DFT results

a-Zn0.9Hf0.1O0.67N0.29 on a GaN substrate / r2SCAN (remark: a learned potential made the glass) / insulator density: 5.742 g/cm³ / insulator's optical permittivity: 4.845
amorphous Zr0.6Al0.4O1.8 on Si / r2SCAN (remark: a learned potential made the glass; this method failed its lab check) / insulator density: 4.509 g/cm³ / insulator's optical permittivity: 3.832
a-Hf0.9Pr0.1O1.95 on a GaN substrate / r2SCAN (remark: a learned potential made the glass) / insulator density: 8.765 g/cm³ / insulator's optical permittivity: 4.121
a-P0.8Ta0.2O2.5 on a GaN substrate / r2SCAN (remark: a learned potential made the glass) / insulator density: 2.806 g/cm³ / insulator's optical permittivity: 2.227
a-Sm0.9Si0.1O1.55 on a 4H-SiC substrate / r2SCAN (remark: a learned potential made the glass) / insulator density: 6.639 g/cm³ / insulator's optical permittivity: 3.790
a-Lu0.7Sn0.3O1.65 on a GaN substrate / r2SCAN (remark: a learned potential made the glass) / insulator density: 8.454 g/cm³ / insulator's optical permittivity: 3.788
amorphous Ti0.6Sc0.4O1.8 on monolayer WS2 / r2SCAN (remark: a learned potential made the glass; this method failed its lab check) / insulator density: 3.397 g/cm³ / insulator's optical permittivity: 4.338
a-Si0.7Sc0.3O1.85 on a Si substrate / r2SCAN (remark: a learned potential made the glass; this method failed its lab check) / insulator density: 2.528 g/cm³ / insulator's optical permittivity: 2.528